Task: estimate the r²SCAN ΔSCF on HSE06 geometries result for a Si atom (bonded to 1 H at 1.69 Å and 4 Si at 2.34 to 2.54 Å; bonded to the added H; 8.0 Å into the Si from the other interface) at interstitial H (charge -1; 8.9 Å into the Si from the interface) in a stack of SiO2 on Si(001) (remark: atoms' shifts narrowly missed their lab check; one small model of the interface; the frozen core made Si's shifts 12% too large in test molecules).
Answer: Si 2p BE shift (zero at the mean line inside defect-free Si) -0.45 eV

Q: What does rev-vdW-DF2 give for CH2C(CH2)NC(CH2)N* dissociation to CH2C(CH2)N* and CH2CN* on the mixed Ni/Si termination of NiSi(010) (b < a < c setting) (remark: not checked against measurements; the surface itself rearranges)?
A: The ΔEr (each adsorbed species calculated separately) is -0.34 eV.

Q: What does rev-vdW-DF2 give for Si2Cl6(ads) → SiCl2SiCl3(ads) + Cl(ads) on MoSi2(112) (tetragonal, Si termination, I precoverage 4.8 nm⁻²) (surface cell area 1.24 nm²) (remark: this method missed its lab check on clean surfaces' barriers; the barrier may be too high, as the path starts above the reactants' lowest state; the surface itself rearranges; the layer rearranges into a higher form than its reference, and a lower one may exist; the clean surface's value is doubtful; it binds differently on the clean surface)?
A: The ETS(covered) − ETS(clean), both relative to the gas phase is 1.77 eV.

Task: estimate the rev-vdW-DF2 result for the band of the skeletal bend at C bonded to O, two Ru and W (mixed with the skeletal bend at Ru bonded to C, O and 9 Ru; the 3rd highest in wavenumber of 3 such; one mode per cell) at the reacting site after the step W(CO)6 → W(CO)5* + CO* on bare Ru(0001) (1.0 nm² cell) (remark: such values missed their lab check in r2SCAN+rVV10; the product may have lower forms).
Answer: wave number (harmonic) 349 cm^-1

Q: What does rev-vdW-DF2 give for the reaction AlH2(Me-amd)* → AlH2* + Me-amd* on Al/Cu-terminated η2-CuAl(001) (axes b < c < a) (Me-amd: N,N'-dimethylacetamidinate) (remark: this method puts whole depositions too far uphill)?
A: The ΔEr (each adsorbed species calculated separately) is -0.11 eV.

Q: What does RPBE//rev-vdW-DF2 give for adsorbed SiH2I2 on CoSi(100) (mixed Co/Si termination, Cl precoverage 8.5 nm⁻²) (surface cell area 1.17 nm²) (remark: a rough estimate, and no saddle)?
A: The molecular penetration barrier of the covering layer, gas-phase reference is 2.68 eV.

Q: What does r²SCAN-D4/SMD//B3LYP-D4 give for the aqueous-phase reaction Si(CH2CH2CF3)(OH)2-OSiH3 + HF + H3O⁺ breaking the Si-O bond (cluster model of a low-k film or silane monolayer) (associative reaction path, 1 M etchant as a preformed complex, 3 added explicit waters) (remark: this method missed its lab check; the change with temperature is unreliable)?
A: The log₁₀(k_TST/s⁻¹) per bond (80 °C, [preassociated etchant] = 1 M) is 1.0.

Task: estimate the HSE result for an In vacancy near the heterointerface of In0.5Ga0.5As grown pseudomorphically on InP(001) (at a depth of 0.8 Å in the InP from interface 1, with 2 As + 2 P as nearest neighbors) (remark: one site in one model; the defect moves or rebonds away from this site).
Answer: net spin magnetic moment in charge state +3 0.00 Bohr magnetons and min. P-As distance across vacancy (charge state +3) 2.37 Å

Q: What does r²SCAN give for an In atom (bonded to 6 O at 2.14 to 2.43 Å) in amorphous multicomponent oxide with In, Ga and Zn cations in a mole ratio of 2:3:1 (pristine, quenched model 5) (remark: such values missed their lab check, which had only other elements; a learned potential made the glass)?
A: The C_Q (e²qQ/h) of ¹¹⁵In is 214 MHz and the EFG tensor asymmetry is 0.22.

Task: estimate the r²SCAN+rVV10 result for the band of the torsion of OH bonded to Ge (mixed with the Ge-O stretch of OH bonded to Ge; the higher in wavenumber of 2 such; one mode per cell) at the reacting site after the step Ge-O-H* + Hf(NMe2)4 → Ge-O-Hf(NMe2)3* + HNMe2 (earlier: GeCl4 binds at O-H and loses Cl as HCl, then H2O replaces the grafted group's Cl with OH, releasing HCl (three times)) on α-cristobalite SiO2(101) with 4.9 single silanols per nm² (1.6 nm² cell) (remark: such values missed their lab check in r2SCAN+rVV10; the product may have lower forms).
Answer: wave number (harmonic) 775 cm^-1 and harmonic frequency with H replaced by D 556 cm^-1

Q: What does LAK on r²SCAN geometries give for a Zn atom (with a share of the trapped electrons; neighbours O at 1.92, 1.99 and 2.13 Å; nearest metal Zn at 2.39 Å; 1.83 Å from the defect) at an O vacancy with one H 3.9 Å away (charge -1; as H on metal; the missing O was bonded to 1 In and 3 Zn; the metals nearest to the vacant site are Zn at 1.5 Å, Zn at 1.7 Å, Zn at 1.8 Å, Zn at 2.6 Å and Zn at 2.9 Å) in a-In-Zn-O (cation ratio In:Zn = 1:3) (remark: such values missed their lab check; a learned potential made the glass; metals trap two of the electrons, and in HSE06 such forms are almost never as stable as charge +1)?
A: The ⁶⁷Zn quadrupole coupling C_Q (eQV_zz/h) is 25.2 MHz and the EFG tensor asymmetry is 0.68.

Task: estimate the HSE06 on r²SCAN+rVV10 geometries result for As_Se-substituted γ-InSe (R3m) at an As fraction of 6.25% on the Se site, 1.1×10²¹ cm⁻³ (bulk layered material, dopants in the neutral charge state, periodically repeated, on the site beside 3 In below the midplane of its layer (along z), pristine-host r2SCAN+rVV10 cell, 3m point symmetry, without SOC) (remark: this method missed its lab check; another form is close in energy, and other methods may prefer it).
Answer: Moss–Burstein shift from rigid-band doping of the pure host to the same hole concentration 0.926 eV, optical mass m_opt of the pristine host in the rigid-band approximation (RBA) at equivalent hole doping 0.640 m0 and unscreened ħω_p (undoped host, rigid bands, same hole concentration) 1.51 eV

Task: estimate the harmonic transition-state theory on RPBE//rev-vdW-DF2 result for Al(CH3)2Cl* → Al(CH3)Cl* + CH3* on Al-terminated NiAl(100) (remark: it probably has a faster way to split).
Answer: log10 k_fwd (s⁻¹) at 200 °C 12.4, log10 k_fwd (s⁻¹) at 300 °C 12.4, log10 k_fwd (s⁻¹) at 400 °C 12.4, log10 of the site-normalized backward rate constant in s⁻¹ at unit coverages, 300 °C 6.4 and log10 of the reaction probability per gas-surface collision at 300 °C 0.0

Q: What does HSE06 ΔSCF on r²SCAN+rVV10 geometries give for an N atom (bonded to 2 C and Ti, and to Ge of the surface; one of 2 alike) of intact adsorbed Ti(NMe2)4 on bare Ge(100), with buckled dimers (p(2×2)) (coverage 0.78 per nm²) (remark: not checked against measurements)?
A: The ΔBE(N 1s) vs. N bonded to 2 C and Ti in Ti(NMe2)4(g) is 0.79 eV.

Q: What does PBEsol ΔSCF on r²SCAN+rVV10 geometries give for a surface O atom (bonded to 3 Zr, and to Zn of the adsorbate; 1.9 Å below the adsorbate-free surface's top heavy atom) beside the adsorbed product of the step O-H* + ZnEt2 → O-ZnEt* + C2H6 on hydroxylated (-111) surface of monoclinic ZrO2 (2.3 terminal OH/nm², 2.3 bridging OH/nm², 2.3 H2O/nm²) (adsorbed at an areal density of 0.75/nm²) (remark: its lab check passed, but had no case like this; the product may have lower forms)?
A: The EB(O 1s) (adsorbate-free surface E_vac = 0, calibrated to one experimental line) is 534.53 eV and the O 1s core-level shift with respect to the substrate line is -0.12 eV.

Task: estimate the r²SCAN+rVV10 on r²SCAN geometries result for (111) cleavage through a layer of substitutional La on Rh sites in rhodium metal in Fm-3m, #225 (1 La per 4 primitive in-plane unit cells (planar density 4.0 × 10¹⁴ cm⁻²), electrically neutral cell, fracture plane between layers initially 2.19 Å apart) (remark: not checked against measurements; r2SCAN probably overstates the clean faces' magnetism).
Answer: ideal work of separation to form two relaxed surfaces 3.31 J/m2